crystal & space group & functional & result \\
\hline
PaScRa$_2$O$_6$ & Fm$\bar{3}$m & r2SCAN shifted to the HSE06 gap & direct optical absorption onset E$_{onset}$ at 10 μm⁻¹ 6.01 eV; 589 nm absorption coefficient due to k-conserving transitions 0.00 per μm; ideal PCE at 0.5 μm absorber thickness (direct transitions only) 0.0 % \\
Cs$_{4}$PtAs$_{2}$ & #166 & r2SCAN+rVV10 shifted to the HSE06 gap & direct optical absorption onset E$_{onset}$ at 10 μm⁻¹ 1.29 eV; ideal PCE at 0.5 μm absorber thickness (direct transitions only) 24.6 % \\
Na$_{4}$HF$_{3}$ & #221 & r2SCAN shifted to the HSE06 gap & direct optical absorption onset E$_{onset}$ at 10 μm⁻¹ 7.04 eV; 589 nm absorption coefficient due to k-conserving transitions 0.00 per μm; ideal PCE at 0.5 μm absorber thickness (direct transitions only) 0.0 % \\
MnF2 & Fm-3m & r2SCAN+U shifted to the HSE06 gap & direct optical absorption onset E$_{onset}$ at 10 μm⁻¹ 7.70 eV; 589 nm absorption coefficient due to k-conserving transitions 0.00 per μm; ideal PCE at 0.5 μm absorber thickness (direct transitions only) 0.0 % \\
NaBaCrH6 & F-43m & r2SCAN shifted to the HSE06 gap & direct optical absorption onset E$_{onset}$ at 10 μm⁻¹ 5.82 eV; 589 nm absorption coefficient due to k-conserving transitions 0.00 per μm; ideal PCE at 0.5 μm absorber thickness (direct transitions only) 0.0 % \\
Rb2NaCrBr6 & Fm-3m & r2SCAN+U+rVV10 shifted to the HSE06 gap & direct optical absorption onset E$_{onset}$ at 10 μm⁻¹ 3.45 eV; 589 nm absorption coefficient due to k-conserving transitions 0.00 per μm; ideal PCE at 0.5 μm absorber thickness (direct transitions only) 2.8 % \\
Fr2NaVCl6 & Fm-3m & r2SCAN+U+rVV10 shifted to the HSE06 gap & direct optical absorption onset E$_{onset}$ at 10 μm⁻¹ 4.52 eV; 589 nm absorption coefficient due to k-conserving transitions 0.00 per μm; ideal PCE at 0.5 μm absorber thickness (direct transitions only) 1.2 % \\
cubic K$_{2}$MnF$_{6}$ & - & r2SCAN+U shifted to the HSE06 gap & direct optical absorption onset E$_{onset}$ at 10 μm⁻¹ 6.64 eV; 589 nm absorption coefficient due to k-conserving transitions 0.00 per μm; ideal PCE at 0.5 μm absorber thickness (direct transitions only) 0.0 % \\